Simulation summary

Q: What does PBEsol ΔSCF on r²SCAN+rVV10 geometries give for a surface Ru atom (bonded to 9 Ru, and to O of the adsorbate; 0.1 Å above the adsorbate-free surface's top heavy atom; one of 5 alike) beside reacted O3 (split into 3 × O (on Ru)) on Ru(0001) (clean surface) (coverage 0.99 per nm²) (remark: other products may be lower)?
A: The Ru 3d5/2 XPS peak position on a Fermi-referenced binding-energy scale calibrated with one measured line is 279.96 eV and the ruthenium 3d5/2 core-electron binding energy shift (ΔCEBE) from the same level in the substrate is -0.03 eV.

Q: What does RPBE ΔSCF on r²SCAN+rVV10 geometries give for a surface Ru atom (bonded to 6 Al and 4 Ru, and to C and Al of the adsorbate; 0.2 Å above the adsorbate-free surface's top heavy atom) beside intact adsorbed AlEt3 on clean RuAl(110) (coverage 1.00 per nm²) (remark: its lab check passed, but had no case like this; its calibration, in a metal, may not carry over)?
A: The Ru 3d5/2 XPS peak position on a Fermi-referenced binding-energy scale calibrated with one measured line is 278.95 eV.